* bare Ru(0001), reaction [C4H7O]* + Ru(chd)(CO)3 → [C4H7O]Ru(chd)(CO)2* + CO (Ru(chd)(CO)3 = tricarbonyl(1,3-cyclohexadiene)ruthenium) at a full inhibitor layer of butanal (bound by butanal → C4H7O* + ½ H2; 3.8 per nm²), less one molecule per cell,, 1.57 nm² cell: optB88-vdW//r²SCAN+rVV10 (remark: not checked against measurements; a spectator ligand has slipped on or left its metal) final-state energy with products adsorbed, relative to reactants at infinite separation -0.98 eV, overall reaction energy, separated reactants to separated products -0.73 eV
* Mo(C6H6)(CO)2* fragmentation step giving Mo(C6H6)(CO)* + CO* on an Mo(110) slab: rev-vdW-DF2 (remark: this method puts whole depositions too far uphill; close to its periodic image, so may depend on the cell's size) energy of reaction with all species adsorbed separately -0.06 eV